{"formula": "amorphous Al2O3 with no terminating surface groups", "case": "tetrakis(dimethylamido)hafnium adsorbed on a full inhibitor layer of (dimethylamino)trimethylsilane (bound by SiMe3(NMe2) → SiC4H12N* + CH3*; 0.9 per nm²), lateral cell area 1.11 nm², under 10 Pa of gas", "xc": "transition-state theory on HSE06-D3(BJ)//r2SCAN+rVV10", "remark": "not checked against measurements; one patch of a glass that a learned potential made; with estimated vibrations", "log₁₀ of the equilibrium fractional surface coverage of the undissociated molecule at 250 °C, reactions excluded": -3.6}